Computed values

Q: What does HSE06 hybrid DFT give for an Os-for-Zn substitution in wurtzite zinc oxide (charge +3, spin 1/2, about Cs symmetry, nucleus: O with 1 Os at 1.85 Å and 3 Zn at 2.12 to 2.19 Å, 1.85 Å from the atom with the most spin, mean of 2 alike)?
A: The ¹⁷O A-tensor eigenvalue of smallest magnitude is 3.67 MHz, the ¹⁷O HFC principal value Aii (second largest in magnitude) is 4.45 MHz, the ¹⁷O A-tensor eigenvalue of largest magnitude is -14.0 MHz and the core correction A1c to the ¹⁷O Fermi-contact hyperfine coupling is 1.60 MHz.

Task: estimate the HSE06 hybrid DFT result for a Rh-for-Al substitution in sapphire (aluminum oxide) (charge -1, spin 1/2, about C1 symmetry, nucleus: O with 3 Al at 1.77 to 1.89 Å and 1 Rh at 2.16 Å, 2.16 Å from the atom with the most spin).
Answer: ¹⁷O A-tensor eigenvalue of smallest magnitude -62.6 MHz, ¹⁷O HFC principal value Aii (second largest in magnitude) -62.8 MHz, ¹⁷O A-tensor eigenvalue of largest magnitude -105 MHz and core correction A1c to the ¹⁷O Fermi-contact hyperfine coupling 10.2 MHz

Q: What does HSE06 hybrid DFT give for a pair made of an Al-for-Hf substitution and a Si-for-Hf substitution in HZO (space group Pc) (polar orthorhombic phase, Hf and Zr in alternate (001) planes, charge 0, spin 1/2, about C1 symmetry, nucleus: O with 1 Al at 1.83 Å and 1 Zr at 2.15 Å, with the most spin) (remark: a lower, rearranged state exists)?
A: The ¹⁷O A-tensor eigenvalue of smallest magnitude is 60.9 MHz, the ¹⁷O HFC principal value Aii (second largest in magnitude) is 61.8 MHz, the ¹⁷O A-tensor eigenvalue of largest magnitude is -265 MHz and the core correction A1c to the ¹⁷O Fermi-contact hyperfine coupling is 93.4 MHz.

Q: What does HSE06 hybrid DFT give for a pair made of a Be-for-Ga substitution and a Hf-for-Ga substitution in monoclinic gallium(III) oxide (charge +1, spin 1/2, on the Ga site with 4 O at a mean 1.84 Å and the Ga site with 6 O at a mean 2.00 Å, about C1 symmetry, nucleus: O with 1 Be at 1.60 Å and 2 Ga at 1.83 to 1.94 Å, 2.66 Å from the atom with the most spin)?
A: The ¹⁷O A-tensor eigenvalue of smallest magnitude is 1.03 MHz, the ¹⁷O HFC principal value Aii (second largest in magnitude) is 1.22 MHz, the ¹⁷O A-tensor eigenvalue of largest magnitude is -12.0 MHz and the core correction A1c to the ¹⁷O Fermi-contact hyperfine coupling is 3.43 MHz.

Q: What does HSE06 hybrid DFT give for Ca on Y's site in cubic Y2O3 (space group Ia-3) (charge 0, spin 1/2, on the Y site with 6 O at a mean 2.28 Å, about C1 symmetry, nucleus: O with 3 Y at 2.24 to 2.28 Å and 1 Ca at 2.37 Å, 2.96 Å from the atom with the most spin) (remark: a lower, rearranged state exists)?
A: The ¹⁷O A-tensor eigenvalue of smallest magnitude is 1.75 MHz, the ¹⁷O HFC principal value Aii (second largest in magnitude) is 1.80 MHz, the ¹⁷O A-tensor eigenvalue of largest magnitude is -12.6 MHz and the core correction A1c to the ¹⁷O Fermi-contact hyperfine coupling is 3.93 MHz.

Task: estimate the HSE06 hybrid DFT result for As on Ge's site next to Si on Ge's site in rutile GeO2 (space group P42/mnm) (charge 0, spin 1/2, about C2v symmetry, nucleus: O with 1 Si at 1.78 Å, 1 Ge at 1.93 Å and 1 As at 1.95 Å, 1.95 Å from the atom with the most spin, mean of 2 alike) (remark: this charge is never the stable one).
Answer: ¹⁷O A-tensor eigenvalue of smallest magnitude -70.8 MHz, ¹⁷O HFC principal value Aii (second largest in magnitude) -71.4 MHz, ¹⁷O A-tensor eigenvalue of largest magnitude -123 MHz and core correction A1c to the ¹⁷O Fermi-contact hyperfine coupling 12.9 MHz

Task: estimate the HSE06 hybrid DFT result for a pair made of a N-for-O substitution and a Nb-for-Hf substitution in monoclinic hafnia (space group P2_1/c) (charge -1, spin 1/2, on the O site with 4 Hf at a mean 2.20 Å, about C1 symmetry, nucleus: O with 3 Hf at 2.13 to 2.25 Å and 1 Nb at 2.17 Å, 2.17 Å from the atom with the most spin).
Answer: ¹⁷O A-tensor eigenvalue of smallest magnitude 2.48 MHz, ¹⁷O HFC principal value Aii (second largest in magnitude) 3.43 MHz, ¹⁷O A-tensor eigenvalue of largest magnitude -5.20 MHz and core correction A1c to the ¹⁷O Fermi-contact hyperfine coupling 0.72 MHz

Q: What does HSE06 hybrid DFT give for a Pd-for-Ti substitution in rutile (titanium dioxide) (charge +2, spin 1, about Cs symmetry, nucleus: O with 3 Ti at 1.91 to 2.04 Å, 2.76 Å from the atom with the most spin, mean of 4 alike) (remark: a lower, rearranged state exists)?
A: The ¹⁷O A-tensor eigenvalue of smallest magnitude is 0.36 MHz, the ¹⁷O HFC principal value Aii (second largest in magnitude) is 0.40 MHz, the ¹⁷O A-tensor eigenvalue of largest magnitude is -5.29 MHz and the core correction A1c to the ¹⁷O Fermi-contact hyperfine coupling is 1.49 MHz.

Task: estimate the HSE06 hybrid DFT result for a W-for-Ga substitution in IGZO (space group P2/m) (Ga and Zn ordered in rows, charge +2, spin 1/2, about Cs symmetry, nucleus: O with 1 W at 1.93 Å and 3 In at 2.29 to 2.32 Å, 1.93 Å from the atom with the most spin) (remark: sensitive to the k-mesh).
Answer: ¹⁷O A-tensor eigenvalue of smallest magnitude 6.48 MHz, ¹⁷O HFC principal value Aii (second largest in magnitude) 8.22 MHz, ¹⁷O A-tensor eigenvalue of largest magnitude -20.7 MHz and core correction A1c to the ¹⁷O Fermi-contact hyperfine coupling 5.15 MHz

Task: estimate the HSE06 hybrid DFT result for a pair made of a Ga-for-Al substitution and an O-for-N substitution in wurtzite aluminum nitride (charge 0, spin 1/2, about Cs symmetry, nucleus: O with 3 Al at 1.81 to 1.83 Å, part of the defect, 2.51 Å from the atom with the most spin) (remark: this charge is never the stable one).
Answer: ¹⁷O A-tensor eigenvalue of smallest magnitude -179 MHz, ¹⁷O HFC principal value Aii (second largest in magnitude) -179 MHz, ¹⁷O A-tensor eigenvalue of largest magnitude -235 MHz and core correction A1c to the ¹⁷O Fermi-contact hyperfine coupling 12.0 MHz

Q: What does HSE06 hybrid DFT give for a pair made of a N-for-O substitution and an interstitial H atom in magnesium oxide (space group Fm-3m) (charge +1, spin 1/2, about Cs symmetry, nucleus: O with 6 Mg at 2.05 to 2.12 Å, 2.99 Å from the atom with the most spin, mean of 2 alike)?
A: The ¹⁷O A-tensor eigenvalue of smallest magnitude is 1.80 MHz, the ¹⁷O HFC principal value Aii (second largest in magnitude) is 1.85 MHz, the ¹⁷O A-tensor eigenvalue of largest magnitude is -4.20 MHz and the core correction A1c to the ¹⁷O Fermi-contact hyperfine coupling is 1.43 MHz.

Task: estimate the HSE06 hybrid DFT result for a vanadium-for-Si substitution in sinoite (disilicon dinitride oxide) (charge 0, spin 1/2, about C1 symmetry, nucleus: O with 1 Si at 1.62 Å and 1 V at 1.75 Å, 1.75 Å from the atom with the most spin).
Answer: ¹⁷O A-tensor eigenvalue of smallest magnitude -1.18 MHz, ¹⁷O HFC principal value Aii (second largest in magnitude) 6.77 MHz, ¹⁷O A-tensor eigenvalue of largest magnitude 11.4 MHz and core correction A1c to the ¹⁷O Fermi-contact hyperfine coupling -0.59 MHz

Q: What does HSE06 hybrid DFT give for a pair made of a Hf-for-La substitution and an Y-for-La substitution in hexagonal lanthana (space group P-3m1) (charge 0, spin 1/2, about C1 symmetry, nucleus: O with 1 Y at 2.22 Å and 3 La at 2.34 to 2.38 Å, 4.45 Å from the atom with the most spin, mean of 2 alike)?
A: The ¹⁷O A-tensor eigenvalue of smallest magnitude is 0.55 MHz, the ¹⁷O HFC principal value Aii (second largest in magnitude) is 0.65 MHz, the ¹⁷O A-tensor eigenvalue of largest magnitude is -10.8 MHz and the core correction A1c to the ¹⁷O Fermi-contact hyperfine coupling is 2.73 MHz.

Task: estimate the HSE06 hybrid DFT result for a pair made of an Al-for-Si substitution and a F-for-O substitution in hafnium silicate (space group I4_1/amd) (charge +1, spin 1/2, about C1 symmetry, nucleus: O with 1 Al at 1.79 Å and 2 Hf at 2.20 to 2.36 Å, with the most spin).
Answer: ¹⁷O A-tensor eigenvalue of smallest magnitude 75.5 MHz, ¹⁷O HFC principal value Aii (second largest in magnitude) 77.5 MHz, ¹⁷O A-tensor eigenvalue of largest magnitude -295 MHz and core correction A1c to the ¹⁷O Fermi-contact hyperfine coupling 104 MHz

Task: estimate the HSE06 hybrid DFT result for N on O's site next to interstitial Li in alpha-quartz SiO2 (space group P3221) (charge +1, spin 1/2, about C1 symmetry, nucleus: O with 2 Si at 1.59 to 1.62 Å, 2.75 Å from the atom with the most spin).
Answer: ¹⁷O A-tensor eigenvalue of smallest magnitude 4.08 MHz, ¹⁷O HFC principal value Aii (second largest in magnitude) 4.14 MHz, ¹⁷O A-tensor eigenvalue of largest magnitude -11.1 MHz and core correction A1c to the ¹⁷O Fermi-contact hyperfine coupling 3.98 MHz

Q: What does HSE06 hybrid DFT give for a Mn-for-Ti substitution in antiferrodistortive STO (charge 0, spin 3/2, about C1 symmetry, nucleus: O with 1 Mn at 1.88 Å, 1 Ti at 2.04 Å and 3 Sr at 2.65 to 2.78 Å, 1.88 Å from the atom with the most spin) (remark: some of the distortion may be the host's own; its structure isn't quite that of the measured centre)?
A: The ¹⁷O A-tensor eigenvalue of smallest magnitude is -3.59 MHz, the ¹⁷O HFC principal value Aii (second largest in magnitude) is -3.80 MHz, the ¹⁷O A-tensor eigenvalue of largest magnitude is 8.17 MHz and the core correction A1c to the ¹⁷O Fermi-contact hyperfine coupling is 0.49 MHz.

Task: estimate the HSE06 hybrid DFT result for Al on Zr's site next to Si on Zr's site in monoclinic ZrO2 (space group P21/c) (charge 0, spin 1/2, about C1 symmetry, nucleus: O with 1 Si at 1.64 Å, 1 Al at 2.00 Å and 1 Zr at 2.23 Å, 4.25 Å from the atom with the most spin) (remark: a lower, rearranged state exists).
Answer: ¹⁷O A-tensor eigenvalue of smallest magnitude 0.58 MHz, ¹⁷O HFC principal value Aii (second largest in magnitude) 0.69 MHz, ¹⁷O A-tensor eigenvalue of largest magnitude -11.1 MHz and core correction A1c to the ¹⁷O Fermi-contact hyperfine coupling 3.15 MHz

Task: estimate the HSE06 hybrid DFT result for an Ag-for-Sn substitution in rutile tin dioxide (charge -1, spin 1, about D2h symmetry, nucleus: O with 3 Sn at 2.04 to 2.08 Å, 4.69 Å from the atom with the most spin, mean of 2 alike).
Answer: ¹⁷O A-tensor eigenvalue of smallest magnitude -4.07 MHz, ¹⁷O HFC principal value Aii (second largest in magnitude) -4.09 MHz, ¹⁷O A-tensor eigenvalue of largest magnitude -8.27 MHz and core correction A1c to the ¹⁷O Fermi-contact hyperfine coupling 0.99 MHz

Task: estimate the HSE06 hybrid DFT result for N on O's site in ZrSiO4 (space group I41/amd) (charge +3, spin 1, about C1 symmetry, nucleus: O with 1 Si at 1.63 Å and 2 Zr at 2.12 to 2.27 Å, 2.91 Å from the atom with the most spin) (remark: this charge is never the stable one; a lower, rearranged state exists).
Answer: ¹⁷O A-tensor eigenvalue of smallest magnitude -0.60 MHz, ¹⁷O HFC principal value Aii (second largest in magnitude) -0.75 MHz, ¹⁷O A-tensor eigenvalue of largest magnitude -3.81 MHz and core correction A1c to the ¹⁷O Fermi-contact hyperfine coupling 0.61 MHz

Q: What does HSE06 hybrid DFT give for a pair made of a Sc-for-Si substitution and an interstitial O atom in 4H-silicon carbide (space group P6_3mc) (4H polytype, charge +1, spin 1, on the quasi-cubic site of Si, about C1 symmetry, nucleus: O with 1 C at 1.37 Å, 1 Si at 1.68 Å and 1 Sc at 2.03 Å, part of the defect, 1.37 Å from the atom with the most spin) (remark: the ground state is unsure)?
A: The ¹⁷O A-tensor eigenvalue of smallest magnitude is 1.90 MHz, the ¹⁷O HFC principal value Aii (second largest in magnitude) is -2.04 MHz, the ¹⁷O A-tensor eigenvalue of largest magnitude is -18.3 MHz and the core correction A1c to the ¹⁷O Fermi-contact hyperfine coupling is 5.29 MHz.